DFT results

Zr_Al near the a-ZrO2/a-Al2O3 interface, a-Al2O3 side, 0.8 Å from interface 1, site with 5 O nearest neighbors by HSE06 (remark: one site in one model; the glass itself may hold the carrier; includes a wider rearrangement of the stack; not converged with the cell's size; this method missed its lab check) -> Et − Ev (0/-1), a-Al2O3 4.44 eV, E_CBM(a-Al2O3) − ε(0/-1) 0.99 eV
an As vacancy near the interface of Al2O3 on cation-terminated In0.5Ga0.5As(001), 7.9 Å into the In0.5Ga0.5As from interface 1, the upper cation-terminated (001) face of In0.5Ga0.5As against Al2O3, at a site bonded to 2 Ga + 2 In by HSE06 (remark: one site in one model; one charge is only metastable; not converged with the cell's size; this method missed its lab check) -> Et − Ev (0/-1), a-Al2O3 3.09 eV, E_CBM(a-Al2O3) − ε(0/-1) 2.35 eV, Et − Ev (-1/-2), In0.5Ga0.5As 1.15 eV, (-1/-2) charge transition level below the CBM of In0.5Ga0.5As -0.63 eV, Et − Ev (-1/-2), a-Al2O3 3.56 eV, E_CBM(a-Al2O3) − ε(-1/-2) 1.88 eV